Simulation summary

PET-OMat-S (machine-learned potential) run on SbFeO3 in R3c, no. 161 (remark: not the ground state) finished: bulk modulus = 55 GPa
PET-OMAD-S (machine-learned potential) run on Pt3Zn3Sn2 in R3m finished: volume = 18.7 Å³ per atom
r2SCAN meta-GGA run on Al3NSb2 in P3m1 finished: density = 4.162 g/cm³, mean distance to the nearest neighbour = 2.292 Å, lattice constant a = 3.960 Å, lattice constant c = 9.941 Å, mean distance from the Sb site to its 4 nearest neighbours = 2.591 Å
DFT (PBE) run on Ga2PAs in P3m1, no. 156 (remark: without LO-TO splitting) finished: top optical phonon = 336 cm⁻¹
rev-vdW-DF2 run on AlB3N3P in Imm2, no. 44, under an applied pressure of 6 GPa finished: volume = 10.3 Å³ per atom
vdW-DF run on YScIn2N4 in Fmmm, no. 69, +3% uniaxial strain parallel to [010] finished: mean electron mass = 0.16 electron masses
DFT (PBEsol) run on LaYO3 in P-3m1, no. 164, +3.6% (0001) biaxial strain finished: calculated band gap = 3.35 eV
r2SCAN meta-GGA run on Pt3Pd5Si8 in Pm, no. 6 finished: shortest distance from Si to its first shell of neighbours = 2.415 Å, longest distance from Si to its first shell of neighbours = 2.823 Å
PBE+D3 run on Na6CdI8 in Fm-3m, no. 225 (remark: doubtful) finished: hole mass (harmonic mean over directions) = 1.917 m_e
DFT (PBEsol) run on WSeTe, two-dimensional (2D) nanosheet (remark: doubtful) finished: electron affinity = 3.87 eV
rSCAN run on NbMoCSi in P3m1, no. 156, P3m1-ordered, unlike-pair fraction 57% finished: calculated band gap = 0.00 eV
HSE06@PBE run on CaH2O2, sheet, +1.5% biaxial strain in its plane finished: ionization potential = 6.37 eV
GW (G0W0@LDA) run on SiGe in P3m1, no. 156 finished: calculated smallest direct gap = 1.258 eV
r2SCAN meta-GGA run on LuYOsAg in F-43m finished: energy of formation = -0.32 eV per atom
r2SCAN meta-GGA run on BeTeO4 in I-4, no. 82, +5.4% [100]/[001] shear strain finished: mean distance to the nearest neighbour = 1.654 Å, shortest distance from Te to its first shell of neighbours = 1.815 Å, longest distance from Te to its first shell of neighbours = 1.817 Å
r2SCAN meta-GGA run on CsCuO2 in Cmcm (remark: doubtful) finished: hole mass (harmonic mean over directions) = 3.764 m_e